DFT results

[HSE] monoclinic HfO2, (W_Hf + H_i) complex, net spin 2 μB at charge -1 and 1 μB at charge -2, in a metastable form at charge -1 (remark: such barriers missed their lab check, and real ones can be far lower): classical electron trapping barrier from configuration-coordinate potential energy curves, defect charge -1 before capture = 0.07 eV, Marcus barrier for electron capture in charge state -1 = 0.07 eV
[rev-vdW-DF2] SiHCl2 adsorbed on the Si-terminated TaSi2(10-12) surface pre-covered by 15.7 F nm⁻², 1.53 nm² cell (remark: the surface itself rearranges; the layer rearranges into a lower form than its reference; the layer has a lower arrangement that the search missed; the search may have missed a lower arrangement of the layer; may include a further rebuilding of the surface): net charge of the adsorbed species by Bader analysis = 0.13 e, adsorption-induced work function change = -0.02 eV, ω_max of the adsorbate (harmonic) = 2169 1/cm
[r²SCAN] near-interface V_O, monoclinic ZrO2(001) on amorphous SiO2, 1.8 Å into the monoclinic ZrO2 from interface 2, at a site bonded to 3 Zr (remark: one site in one model; not converged with the cell's size; the same calculation in HSE06 missed its lab check): U_eff = E(q+1) + E(q−1) − 2E(q) at q = +1 = 0.02 eV
[r²SCAN] Mo [Im-3m, cubic], interstitial O paired with Ni substituting for Mo, 108-site supercell, 2.76 Å apart, sharing no host neighbours, O beside 5 Mo: excess relaxation volume of the pair over the two separated defects combined = 1.0 Å3, max. displacement of a matrix atom = 0.33 Å, net Bader charge of nickel = -0.41 e, minimum Ni-Mo distance = 2.54 Å, off-center displacement of Ni = 0.29 Å, net Bader charge of oxygen = -1.24 e
[r²SCAN+rVV10 with PBEsol's Born charges and ε∞] Dy-substituted rutile TiO2 with interstitial hydrogen (16-f.u. supercell, 1 Dy_Ti, 1 H_i), lowest arrangement found, stress-free, space group P1, the ideal rutile cell's axes a ≤ b, single domain at 0 K and fixed strain (remark: this method missed its lab check; the rutile cell can't hold a distortion that may lower it; the cell is polar, so this may be a frozen ferroelectric's response; undoped rutile TiO2 comes out much too soft): isotropic average of the static dielectric tensor = 218, zero-frequency relative permittivity along a = 177, static relative permittivity along the b axis = 213, c-axis static dielectric constant = 265
[r²SCAN on r²SCAN+rVV10 geometries] 2H-MoSe2 (P63/mmc) with Cl on 1% of the Se sites (3.2×10²⁰ cm⁻³), bulk layered crystal, periodic array of neutral dopants, at the undoped r2SCAN+rVV10 lattice, site symmetry 3m, no spin-orbit coupling (remark: the same calculation in HSE06 missed its lab check; another form is close in energy, and other methods may prefer it; the sampled k-points may miss some valleys): electron effective mass from the plasma frequency = 0.635 m_0, bare plasma energy = 0.837 eV
[rev-vdW-DF2//r²SCAN+rVV10] Br adsorbed on clean GaAs(110), coverage 8.9 nm⁻², reaction 1/2 Br2(g) → Br(surface), 1.35 nm² cell (remark: r2SCAN+rVV10 missed its lab check on metals; a rebuilt layer, which a real surface needn't reach): integral reaction energy at this coverage, averaged from zero coverage = -1.39 eV, ΔEr averaged over the coverage interval starting at 5.9 nm⁻² and ending at this coverage = -1.04 eV
[harmonic transition-state theory on RPBE//rev-vdW-DF2] CH3CH2C* dissociation to CH3CHC* and H* on C54-phase TiSi2(131) with mixed Si/Ti termination (indexed with a < b < c): log10(kf/s⁻¹) at 200 °C = 8.5, log10(kf/s⁻¹) at 300 °C = 9.4, log10(kf/s⁻¹) at 400 °C = 10.0, lg(k_rev/s⁻¹) at 300 °C, site-normalised, unit coverages = 9.3
[rev-vdW-DF2] SiO2(101) (α-cristobalite, 4.9 single silanols/nm²), band of the O-H stretch of OH bonded to Si (one mode per cell) at the reacting site before the step O-SiMe3* + Al2Me6 → O-Al2Me5* + SiMe4 (earlier: SiMe3(NMe2) binds at O-H and loses NMe2 as HNMe2), 1.6 nm² cell (remark: not checked against measurements): infrared band strength per cell for out-of-plane polarisation = 3.2 km/mol
[DD-PBE0 on HSE06 geometries] monoclinic ZrO2 [P21/c, monoclinic], (Cl_O + Y_Zr) complex, charge -1, spin 1/2, on the O site with 3 Zr at a mean 2.09 Å, about C1 symmetry, nucleus: Zr with 7 O at 2.00 to 2.34 Å, 3.29 Å from the atom with the most spin (remark: not checked against measurements): e²qQ/h (⁹¹Zr) = 24.3 MHz
[HSE] oxygen-vacancy–fluorine complex near the amorphous SiO2/amorphous InGaZnO4 interface (model no. 2), 2.3 Å into the amorphous InGaZnO4 from interface 1 (remark: one site in one model; the defect moves or rebonds away from this site; an unsure charge correction; a lower structure may be missing; not checked against measurements): binding energy versus interstitial F 7.0 Å into amorphous InGaZnO4, positive if bound, p-type limit with EF at the a-InGaZnO4 VBM = 0.36 eV
[rev-vdW-DF2//r²SCAN+rVV10] reconstructed fluorinated h-La2O3(0001) with F, after substitution of 0.8 O nm⁻² by 2 F apiece, 1.20 nm² cell: ΔV_vac relative to the unmodified surface, referenced to the bulk-like potential in the slab interior = 0.02 eV
[r²SCAN+rVV10] single Ta atom adsorbed on the pristine β-Si3N4(0001) surface (remark: this method missed its lab check on barriers; the surface is metastable, as it has a lower form): hopping barrier along the easiest diffusion direction = 3.182 eV
[r²SCAN with half a core hole] amorphous Ga-Zn oxide (Ga:Zn = 2:1), O atom (neighbours Ga at 1.86 Å (which has 4 O), Ga at 1.87 Å (4 O), Ga at 1.90 Å (5 O)), defect-free, quenched sample 6, 1 eV broadening, energy scale calibrated to ZnO's measured peak (remark: such values missed their lab check; a learned potential made the glass): O K-edge onset energy (σ = 0.25 Mb) = 533.27 eV, center of mass of the O K-edge XAS spectrum between 528 and 548 eV = 539.27 eV, 1st peak energy in O K-XANES (of 3 peaks) = 535.5 eV, O K-edge NEXAFS peak energy (2nd peak out of 3) = 537.7 eV, energy of the 3rd of 3 peaks in the O K-edge XAS spectrum = 540.4 eV
[r²SCAN] amorphous In-Ga-Zn-O (In:Ga:Zn = 1:3:6), Zn atom (bonded to 4 O; to 5 O without the defect; 2.81 Å from the defect) at interstitial H (charge +1; as a hydroxyl; nearest metals Ga at 2.4 Å, Ga at 2.5 Å, Zn at 2.8 Å, In at 3.4 Å and Zn at 3.5 Å) (remark: not checked against measurements; a learned potential made the glass; without the cell's charged background, about 0.2 eV higher per unit of positive charge; with the core hole its sign may differ): initial-state Zn 1s core-level shift (CLS) from the mean Zn binding energy in the defect-free film = -0.07 eV, initial-state Zn 1s core-level binding energy shift relative to the same atom in the defect-free structure = 0.26 eV
[optB88-vdW//rev-vdW-DF2] Rh(cyclo[CCHCHCHCH]) adsorbed on Si-terminated MnP-type RhSi(011) (axes b < a < c) precovered with 15.2 Si per nm², 1.58 nm² cell (remark: the same calculation in rev-vdW-DF2 missed its lab check on clean surfaces; the surface itself rearranges; an adsorbed state may be short-lived): formation energy relative to Rh(s), CH4(g) and H2(g) = 4.17 eV, change in adsorption energy relative to the clean surface (positive = weaker binding) = -0.94 eV
[r²SCAN] a-In-Ga-O (cation ratio In:Ga = 1:1), O atom (bonded to 3 In; 3.00 Å from the defect) at an O vacancy holding one H (charge -1; as H on metal; the missing O was bonded to 2 In and 2 Ga; nearest metals Ga at 2.3 Å, In at 2.3 Å, Ga at 2.5 Å, In at 2.7 Å and Ga at 2.8 Å) (remark: such values missed their lab check; a learned potential made the glass; it may ionize in a larger cell; metals trap two of the electrons, and in HSE06 such forms are almost never as stable as charge +1): C_Q(¹⁷O) = 4.13 MHz, quadrupolar asymmetry parameter ηQ = 0.66
[r²SCAN] AlSb (space group F-43m) doped with 5.4×10²⁰ cm⁻³ C occupying 3.12% of the Al sublattice, periodic array of neutral dopants, at the undoped r2SCAN+rVV10 lattice, no spin-orbit coupling (remark: not checked against measurements): E(lowest split CBM level, doped) − E_CBM(undoped) = -0.014 eV, spectral weight of the lowest CBM-derived level = 79 %, shift with doping of the next-to-lowest level of the split conduction band minimum (CBM) = 0.170 eV, spectral weight of the first excited sublevel of the split conduction band minimum (CBM) = 14 %
[r²SCAN+rVV10//rev-vdW-DF2] N2O(ads) → NO(ads) + N(ads) on Ir(111) at a PF3 precoverage of 2.9 nm⁻², 1.03 nm² cell (remark: not checked against measurements): ΔrE for separately adsorbed species = -1.20 eV
[r²SCAN] a-In-Zn-O (cation ratio In:Zn = 1:5), O atom (bonded to 4 Zn; 2.50 Å from the defect) at interstitial H (charge -1; as H on metal; nearest metals Zn at 1.7 Å, In at 1.9 Å, Zn at 2.7 Å, Zn at 2.8 Å and Zn at 3.0 Å) (remark: such values missed their lab check; a learned potential made the glass; usually not the lowest form at this charge; includes a lasting rearrangement of the glass): C_Q(¹⁷O) = -1.76 MHz, quadrupolar asymmetry parameter ηQ = 0.60
[PBEsol on r²SCAN geometries] Mo2N [I41/amd, tetragonal], vanadium hopping between interstitial positions (remark: not checked against measurements; the host's order may not be its lowest; the perfect host can distort, which makes this less sure): transition-state solution energy of V, highest saddle, vs. elemental bulk V = 4.76 eV
[r²SCAN] a Si vacancy near the interface of SiO2 on 4H-SiC(1-100), 5.6 Å into the 4H-SiC from interface 2, at a site bonded to 4 C (remark: one site in one model; a metastable level in HSE06; the defect moves or rebonds away from this site; the same calculation in HSE06 missed its lab check): ε(+1/0) − E_VBM, 4H-SiC = 1.67 eV, ε(0/-1) − E_VBM, 4H-SiC = 1.18 eV
[r²SCAN] a-In-Zn-O (cation ratio In:Zn = 1:2), In atom (bonded to 4 O and 2 H; to 4 O without the defect; 1.82 Å from the defect) at an O vacancy holding two H (charge 0; as two H on metals; the missing O was bonded to 1 In and 3 Zn; nearest metals Zn at 1.8 Å, In at 1.8 Å, Zn at 2.2 Å, Zn at 2.7 Å and In at 3.2 Å) (remark: not checked against measurements; a learned potential made the glass; with the core hole its sign may differ): initial-state In 1s core-level shift (CLS) from the mean In binding energy in the defect-free film = 0.11 eV, initial-state In 1s core-level binding energy shift relative to the same atom in the defect-free structure = -0.28 eV
[r²SCAN] ordered Hf0.5Zr0.5O2 [Pc, monoclinic], (F_O + Y_Hf) complex, an ordered alloy, in its lowest form at each charge (remark: its two charges lie on unlike sites or axes; one charge would lose its carrier to a band; not checked against measurements): E(0/-2) - E_VBM = 4.54 eV, linear pressure coefficient of ε(0/-2) − E_VBM = 15 meV/GPa, linear pressure coefficient of E_CBM − ε(0/-2) = -2 meV/GPa
[LAK on r²SCAN geometries] amorphous In-Ga-Zn-O (In:Ga:Zn = 1:1:2), O atom (bonded to 2 In and 2 Zn at 2.01 to 2.18 Å), defect-free, quenched sample 8 (remark: such values missed their lab check; a learned potential made the glass): C_Q(¹⁷O) = -4.04 MHz
[rev-vdW-DF2] N2H4 adsorbed on Rh(111) precovered with 1.3 hfac per nm², 1.57 nm² cell, hfac: hexafluoroacetylacetonate (remark: this method missed its lab check on clean surfaces): binding energy to the surface (negative if bound) = -2.16 eV
[HSE] polar orthorhombic (space group No. 29) ZrO2 with Mg on 3.12% of cation sites, compensating V_O on 1.56% and uncompensated V_O on 3.12% of O sites, stress-free, one quasi-random Zr31MgO61 cell (remark: not checked against measurements): theoretical E_gap (counting any defect levels) = 2.22 eV
[r²SCAN] interstitial H near the interface of Si3N4 on GaN(1-100), 3.4 Å into the amorphous Si3N4 from interface 2, bonded to 1 N at charge +1, bonded to 1 Si at charge -1 (remark: one site in one model; shallow levels aren't counted): thermodynamically stable charge state for all Fermi levels in the GaN gap = 1 e
[LAK on r²SCAN geometries] amorphous In-Ga-Zn-O (In:Ga:Zn = 3:1:1), Zn atom (bonded to 3 O; to 4 O without the defect; 3.50 Å from the defect) at an O vacancy with one H 3.9 Å away (charge -1; as H on metal; the missing O was bonded to 2 In and 1 Zn; the metals nearest to the vacant site are Ga at 1.1 Å, Zn at 1.8 Å, Zn at 2.0 Å, In at 3.3 Å and Zn at 3.4 Å) (remark: such values missed their lab check; a learned potential made the glass; it may ionize in a larger cell; metals trap two of the electrons, and in HSE06 such forms are almost never as stable as charge +1): ⁶⁷Zn quadrupolar coupling constant C_Q = 50.0 MHz
[HSE06 on r²SCAN geometries] amorphous In-Ga-Zn oxide (In:Ga:Zn = 1:1:4), Zn atom (bonded to 4 O; 3.76 Å from the defect) at an O vacancy (charge 0; the missing O was bonded to 2 In and 2 Zn; nearest metals In at 1.5 Å, Zn at 1.8 Å, Zn at 2.2 Å, Ga at 3.0 Å and In at 3.1 Å) (remark: such values missed their lab check; a learned potential made the glass): ⁶⁷Zn quadrupolar coupling constant C_Q = 19.8 MHz
[GGA-PBEsol] Cl diffusion along the coincidence-site-lattice interface between Rh(111) and Al-terminated α-Al2O3(0001), matched at 3:1 surface cells, rotated by 30°, Al2O3 strained by -2.2% and -2.2% (remark: the same calculation in r2SCAN missed its lab check; an idealized interface; the cell's two interfaces act on each other across the thin layer): Cl–V pair migration energy along [-101] (Rh sites) = 2.13 eV, Cl–V pair migration energy along [1-21] (Rh sites) = 2.13 eV
[HSE] F at a regular Si–Si bond near the interface of SiO2 on relaxed (unstrained) Si0.5Ge0.5(001), 0.7 Å into the Si0.5Ge0.5 from interface 2 (remark: one site in one model; the passivant doesn't stay bonded at the defect; not checked against measurements): binding energy (positive if bound) relative to interstitial F 8.8 Å into the Si0.5Ge0.5, Fermi level at mid-gap of Si0.5Ge0.5 = 1.00 eV, F trapping energy relative to the F interstitial 8.8 Å into Si0.5Ge0.5 (positive = bound), EF = EC of Si0.5Ge0.5 = 1.04 eV